Q: What does r2SCAN meta-GGA give for La$_{3}$MgPd$_{12}$ in #123?
A: The unscreened intraband plasma energy is 3.73 eV, the lowest principal unscreened plasma frequency is 3.03 eV, the lowest volume plasmon energy E$_{p}$ is 9.87 eV, the solar absorptance of an opaque sample is 52 %, the luminous transmittance of a 10 nm thick film is 23 % and the hyperbolic window width is 0.00 eV.

Task: estimate the r²SCAN+rVV10 result for Na2Li3TlI6 in C2/m.
Answer: electric field gradient (EFG) V$_{zz}$ at sodium nuclei -0.174 ×10²¹ V/m², quadrupole asymmetry parameter for sodium 0.54, magnitude of C$_{Q}$(Na) 0.437 MHz, highest NQR transition frequency for Na 0.229 MHz, electric field gradient (EFG) V$_{zz}$ at thallium nuclei -2.79 ×10²¹ V/m² and quadrupole asymmetry parameter for thallium 0.89

Task: estimate the r²SCAN+rVV10 result for Cs$_{4}$AcU$_{3}$Se$_{8}$ in #166.
Answer: volume per atom 35 Å3/atom

Q: What does r²SCAN+U give for MgFeAlO4 in P4122?
A: The mean net atomic charge of Mg from Bader analysis is 1.75 e, the mean net atomic charge of Fe from Bader analysis is 1.86 e, the mean net atomic charge of Al from Bader analysis is 2.59 e and the mean net atomic charge of O from Bader analysis is -1.55 e.

Task: estimate the HSE06 hybrid DFT result for murdochite-type Mg$_{6}$MnO$_{8}$.
Answer: largest magnitude of the magnetisation integrated over one Mn-centred atomic sphere 2.67 Bohr magnetons

Task: estimate the r²SCAN+rVV10 result for NaAg$_{2}$ScBr$_{6}$ in #146.
Answer: mean net atomic charge of Na from Bader analysis 0.87 e, mean net atomic charge of Ag from Bader analysis 0.54 e, mean net atomic charge of Sc from Bader analysis 1.93 e and mean net atomic charge of Br from Bader analysis -0.65 e

Task: estimate the r2SCAN meta-GGA result for HfTi$_{3}$Al$_{2}$ in #164.
Answer: hafnium 5d density of states at the Fermi energy per eV per hafnium atom 0.86, titanium 3d density of states at the Fermi energy per eV per titanium atom 1.38 and aluminum 3p density of states at the Fermi energy per eV per aluminum atom 0.18

Q: What does r2SCAN meta-GGA give for Rb$_{2}$K$_{2}$Sb$_{2}$O$_{5}$ in #8?
A: The convex hull distance ΔE$_{hull}$ is 14 meV per atom, the cohesive energy E$_{c}$ is 3.70 eV/atom, the crystallographic density D$_{x}$ is 3.84 g cm⁻³ and the DFT+SOC formation energy is -1.646 eV/atom.

Task: estimate the r²SCAN+rVV10 result for Ca$_{2}$Sc$_{3}$Bi$_{4}$ in #14.
Answer: magnitude of m$_{s}$(Sc) with SOC 0.23 Bohr magnetons and total spin mag. moment incl. SO coupling 1.06 μB per formula unit

Q: What does r2SCAN meta-GGA give for La$_{3}$Mg$_{2}$Co in #65?
A: The lanthanum 5d density of states at the Fermi energy per eV per lanthanum atom is 1.16, the lanthanum 4f density of states at the Fermi energy per eV per lanthanum atom is 0.12 and the cobalt 3d density of states at the Fermi energy per eV per cobalt atom is 0.48.

Q: What does r2SCAN meta-GGA give for Rh2PtSb in Immm?
A: The rhodium 4d density of states at the Fermi energy per eV per rhodium atom is 1.41, the platinum 5d density of states at the Fermi energy per eV per platinum atom is 1.17, the antimony 5s density of states at the Fermi energy per eV per antimony atom is 0.027 and the antimony 5p density of states at the Fermi energy per eV per antimony atom is 0.19.

Task: estimate the r²SCAN+U result for Ni2TiO4 in Fd-3m.
Answer: number of electrons in occupied 3d states per Ni atom 8.2, mean energy of the filled nickel 3d states measured from the valence band edge -2.78 eV, number of electrons in occupied 3d states per Ti atom 2.0, mean energy of the filled titanium 3d states measured from the valence band edge -3.50 eV, number of electrons in occupied 2p states per O atom 5.1 and mean energy of the filled oxygen 2p states measured from the valence band edge -3.31 eV

Task: estimate the r²SCAN+rVV10 result for Cs$_{2}$PBr$_{5}$ in #107.
Answer: Pugh's ratio B/G 1.79, longitudinal sound velocity v$_{L}$ 2.41 km s⁻¹, S-wave velocity V$_{S}$ 1.36 km s⁻¹, Debye sound velocity v$_{D}$ 1.51 km s⁻¹, Θ$_{D}$ 135 K and minimum phonon thermal conductivity 0.26 W/m·K

Task: estimate the r²SCAN+rVV10 result for Pb2AsAt in R-3m.
Answer: formation energy -0.3 eV/atom

Task: estimate the r²SCAN+rVV10 shifted to the HSE06 gap result for CuCd$_{3}$Br$_{8}$ in #12.
Answer: long-wavelength refractive index 2.04, electronic contribution to the dielectric constant 4.14, index of refraction at 589 nm 2.25, double refraction at long wavelengths 0.156, 589 nm birefringence 0.235 and absorption threshold for vertical transitions at α = 1 μm⁻¹ 2.17 eV

Task: estimate the HSE06 hybrid DFT result for HfTi$_{2}$Se$_{6}$ in #162.
Answer: calculated electronic band gap 0.3 eV